Simulation summary

added Ge atom in a-Ta3N5, charge +4, mean over cells
functional: r2SCAN
remark: not checked against measurements; a learned potential made the glass; a lower path may be missing
barrier to diffuse 10 Å from its lowest-energy site: 4.81 eV

added Hf atom in a-Si3N4, charge 0, mean over cells
functional: r2SCAN+rVV10 on r2SCAN geometries
remark: not checked against measurements; a learned potential made the glass; the guest binds to a flaw of the glass in some cells; a lower path may be missing
barrier to diffuse 10 Å from its lowest-energy site: 5.87 eV

excess W atom dissolved in OSG (SiCOH) with 1 methyl : 3 Si, charge +1, mean over cells
functional: DD-PBE0 on r2SCAN geometries
remark: not checked against measurements; the glass is a bond-switching model; charge or spin leaves the guest in some cells; an electronic state is unsure; a lower path may be missing; a saddle is unconfirmed
barrier to diffuse 10 Å from its lowest-energy site: 2.87 eV

added Rh atom in a-GeO2, charge +1, mean over cells
functional: HSE06 on r2SCAN geometries
remark: not checked against measurements; a learned potential made the glass
barrier to diffuse 10 Å from its lowest-energy site: 1.24 eV

an extra Ir atom in amorphous Ga2O3, charge +2, mean over cells
functional: HSE06 on r2SCAN geometries
remark: not checked against measurements; a learned potential made the glass; charge or spin leaves the guest in some cells; an electronic state is unsure; a lower path may be missing; the glass settles at the lowest site, which raises the barrier
barrier to diffuse 10 Å from its lowest-energy site: 4.18 eV

an extra Rh atom in amorphous silicon oxycarbide with 9% C and no H, charge +1, mean over cells
functional: HSE06 on r2SCAN geometries
remark: not checked against measurements; the glass is a bond-switching model; an electronic state is unsure
barrier to diffuse 10 Å from its lowest-energy site: 1.84 eV

an extra Rh atom in amorphous SiO2 of low density, charge 0, mean over cells
functional: r2SCAN
remark: not checked against measurements; the glass is a bond-switching model
barrier to diffuse 10 Å from its lowest-energy site: 1.24 eV

added Ag atom in a-Si3N4, charge +1, mean over cells
functional: r2SCAN
remark: not checked against measurements; a learned potential made the glass; a lower path may be missing; the guest binds to a flaw of the glass in some cells
barrier to diffuse 10 Å from its lowest-energy site: 3.59 eV

added Mg atom in a-CaMgSi2O6, charge +2, mean over cells
functional: r2SCAN
remark: not checked against measurements; a learned potential made the glass; a lower path may be missing
barrier to diffuse 10 Å from its lowest-energy site: 2.29 eV

single Be impurity in carbon-doped silicon oxide (SiCOH) with 25% CH2 bridging, charge 0, mean over cells
functional: r2SCAN
remark: not checked against measurements; the glass is a bond-switching model; charge or spin leaves the guest in some cells; a lower path may be missing
barrier to diffuse 10 Å from its lowest-energy site: 2.94 eV

added W atom in a-LaAlO3, charge +4, mean over cells
functional: r2SCAN+rVV10 on r2SCAN geometries
remark: not checked against measurements; a learned potential made the glass; a lower path may be missing
barrier to diffuse 10 Å from its lowest-energy site: 3.57 eV

Ti_i in Si-rich a-SiN:H with 13 at.% H, charge +1, mean over cells
functional: r2SCAN
remark: not checked against measurements; the glass is a bond-switching model
barrier to diffuse 10 Å from its lowest-energy site: 3.06 eV

extra Cd atom in porous organosilicate dielectric (SiCOH) with 2 CH3 : 3 Si, charge 0, mean over cells
functional: DD-PBE0 on r2SCAN geometries
remark: not checked against measurements; the glass is a bond-switching model
barrier to diffuse 10 Å from its lowest-energy site: 0.04 eV

an extra Ni atom in amorphous InGaZnO4, charge +2, mean over cells
functional: r2SCAN
remark: not checked against measurements; a learned potential made the glass
barrier to diffuse 10 Å from its lowest-energy site: 2.15 eV

an extra Cs atom in amorphous La2O3, charge +1, mean over cells
functional: r2SCAN+rVV10 on r2SCAN geometries
remark: not checked against measurements; a learned potential made the glass; a saddle is unconfirmed; a lower path may be missing; the glass settles at the lowest site, which raises the barrier
barrier to diffuse 10 Å from its lowest-energy site: 3.38 eV

added Na atom in a-GeSe, charge +1, mean over cells
functional: DD-PBE0 on r2SCAN geometries
remark: not checked against measurements; a learned potential made the glass
barrier to diffuse 10 Å from its lowest-energy site: 0.74 eV

single Co impurity atom in a bond-switched amorphous SiO2 network at ordinary density, charge 0, mean over cells
functional: r2SCAN+rVV10 on r2SCAN geometries
remark: not checked against measurements; the glass is a bond-switching model; an electronic state is unsure
barrier to diffuse 10 Å from its lowest-energy site: 1.29 eV

added Al atom in a-Ge2As3Se5, charge +1, mean over cells
functional: DD-PBE0 on r2SCAN geometries
remark: not checked against measurements; a learned potential made the glass; a saddle is unconfirmed; the guest binds to a flaw of the glass in some cells; a lower path may be missing
barrier to diffuse 10 Å from its lowest-energy site: 2.66 eV

single Rh impurity in carbon-doped silicon oxide (SiCOH) with 25% CH2 bridging, charge 0, mean over cells
functional: PBEsol on r2SCAN geometries
remark: not checked against measurements; the glass is a bond-switching model
barrier to diffuse 10 Å from its lowest-energy site: 1.26 eV

added Co atom in a-TeO2, charge 0, mean over cells
functional: r2SCAN+rVV10 on r2SCAN geometries
remark: not checked against measurements; a learned potential made the glass
barrier to diffuse 10 Å from its lowest-energy site: 2.17 eV

isolated Ni atom dissolved in borosilicate glass (B/Si = 4/15), charge 0, mean over cells
functional: DD-PBE0 on r2SCAN geometries
remark: not checked against measurements; the glass is a bond-switching model; an electronic state is unsure
barrier to diffuse 10 Å from its lowest-energy site: 1.10 eV

an extra Co atom in densified amorphous SiO2, charge 0, mean over cells
functional: HSE06 on r2SCAN geometries
remark: not checked against measurements; the glass is a bond-switching model; an electronic state is unsure
barrier to diffuse 10 Å from its lowest-energy site: 1.92 eV

single Ni interstitial in amorphous SiO2 containing one OH group for every six Si atoms, charge +1, mean over cells
functional: HSE06 on r2SCAN geometries
remark: not checked against measurements; the glass is a bond-switching model
barrier to diffuse 10 Å from its lowest-energy site: 0.98 eV

an extra Rh atom in phosphosilicate glass with one P to eight Si, charge +1, mean over cells
functional: HSE06 on r2SCAN geometries
remark: not checked against measurements; the glass is a bond-switching model
barrier to diffuse 10 Å from its lowest-energy site: 1.23 eV